First-principles data

At the r2SCAN+rVV10 level, a neutral lead vacancy (VPb) in Pb4SnTe5 [R-3m, no. 166] (at the Pb-rich extreme) shows an E_f of 1.39 eV.
According to r2SCAN meta-GGA, a neutral chromium vacancy (VCr) in nickel chromite (NiCr2O4) [I4_1md, no. 109] (at the Cr-rich extreme) has an E_f of 5.81 eV.
At the r2SCAN+rVV10 level, GdBiSe3 [R3m, no. 160] (remark: the magnetic order is undecided) shows a magnetic moment of 1.40 μB/atom.
According to r2SCAN meta-GGA, Cu16FeMo7O32 [P1, no. 1] has a magnetic moment of 0.04 μB/atom.
At the r2SCAN meta-GGA level, CaPd4Au8 [I4/mmm] shows a ρ of 14.36 g/cc, an energy relative to competing phases of 32 meV atom⁻¹, a cohesive energy of 3.79 eV atom⁻¹ and a Fermi-level density of states of 0.34 per eV per atom.
At the GGA-PBEsol level, D019 ZrNi3 shows a formation energy of -0.49 eV atom⁻¹.
According to r2SCAN meta-GGA, FeSb3 [Im-3] has an average formation energy E_f for a vacancy set of 1.93 eV.
According to r2SCAN meta-GGA, a single selenium impurity atom in AlTi3N4 [Pm-3m, no. 221] has a solution energy of Se on the N site of 2.78 eV, an E_sol(Se_N) at the solubility limit of 4.39 eV and a relaxation volume of Se on the N site of 16.5 Å^3.
According to r2SCAN meta-GGA, PbNb2O6 [C2/m] has a bulk modulus of 97 GPa.
According to derived from HSE06, and from the study of self-trapping (r2SCAN+rVV10, with the carrier's self-interaction removed), with any spin-orbit correction, HfSnO4 [Cmmm, no. 65] has a calculated E_g (incl. any SOC shift) − STH level depth of 2.82 eV.
According to r2SCAN meta-GGA, a (10-10)-oriented surface of NdVGe3 [P6_3/mmc, no. 194] has a specific surface energy of 1.15 J m⁻².
At the r2SCAN+rVV10 level, a neutral strontium vacancy (VSr) in Sr2ScSbO6 [P2_1/c, no. 14] shows a net magnetic moment of the vacancy supercell relative to the pristine supercell of 1.83 Bohr magnetons.
According to HSE06 hybrid DFT, layered perovskite Ca3Ti2O7 has a minimum swap energy ΔE_swap over pairs of unlike atoms of 2.34 eV.
According to r2SCAN meta-GGA, a (11-20)-oriented surface of Ti2Mn4Al3 [P-3m1, no. 164] has a vacuum work function of 4.24 eV.
According to r2SCAN+rVV10, Gd4Zr3O12 [P-1, no. 2] has a formation energy of -3.84 eV atom⁻¹.
According to r2SCAN meta-GGA, HfTiN [Cmmm, no. 65] has a calculated band gap E_g of 0.00 eV.
At the r2SCAN meta-GGA level, La5IrSe4 [I4/m] shows a mean atomic volume of 28.7 A^3/atom.
At the r2SCAN meta-GGA level, Zr3PSe3 [P2_1/m, no. 11] shows a bulk modulus of 73 GPa.
According to r2SCAN+rVV10, the (101) surface of Hg2InBr [Cmcm] has a specific surface energy of 0.29 J m⁻².
At the r2SCAN meta-GGA level, Cu24PdTi4Mo3Se32 [I-42m, no. 121] (remark: the magnetic order is undecided) shows a magnetic moment of 0.01 μB/atom.
At the HSE06 hybrid DFT level, Li8TaNb7O24 [R3] shows a calculated band gap E_g of 5.04 eV.
At the r2SCAN meta-GGA level, a dilute Pd solute in Ru5Si3 [Pbam] shows a Pd solution enthalpy of -0.28 eV, an E_sol(Pd) at the solubility limit of 0.09 eV and a change in crystal volume on incorporating a single palladium impurity of 1.7 Å^3.
According to r2SCAN+rVV10, the (100) surface of CuInGeS4 [I-4] has a χ (semilocal DFT) of 4.81 eV and an ionisation potential from a semi-local functional of 6.39 eV.
At the r2SCAN meta-GGA level, La9In4 [I4/m] (remark: the magnetic order is undecided) shows a magnetic moment of 0.06 μB/atom.
According to r2SCAN meta-GGA, Y15RuAu16 [Fm-3m, no. 225] has a magnetic moment of 0.00 μB/atom.
According to r2SCAN meta-GGA, the (001) surface of LaCuOSe [P4/nmm] has a specific surface energy of 0.73 J m⁻².
According to r2SCAN meta-GGA, beryllium in an interstitial position (Be_i) in orthorhombic dimolybdenum carbide has a Be binding energy (one added atom) of -1.64 eV, a ΔV on adding one Be atom of 7.2 Å^3 and a net spin moment change of the simulation cell after inserting one beryllium atom of 0.00 Bohr magnetons.
At the RPBE level, the (102) surface of chalcopyrite CuBSe2 [I-42d] (remark: on (102), nearest to B and Se) shows a dissociative adsorption barrier of gas-phase H2 (RPBE) of 0.91 eV and a RPBE energy of the H2 dissociation transition state relative to the gas-phase molecule and clean surface of 0.91 eV.
At the r2SCAN+rVV10 level, Sn3Te2Se [P-3m1, no. 164] shows a ρ of 6.39 g/cc, an energy relative to competing phases of 19 meV atom⁻¹, a cohesive energy of 3.35 eV atom⁻¹ and a Fermi-level density of states of 0.01 per eV per atom.
At the r2SCAN meta-GGA level, Lu3C2Sb [P6_3/mmc, no. 194] shows a mean atomic volume of 18.5 A^3/atom.
According to r2SCAN meta-GGA, Sr2SnSe4 [Ama2, no. 40] has a r2SCAN high-frequency relative permittivity of 5.53.
According to RPBE, a (10-11)-oriented surface of Cu4InP10 [R3m, no. 160] (remark: on the CuP3 side of (10−11), next to P) has an E_ads(dissociated H2, adjacent fragments, RPBE) of -1.02 eV.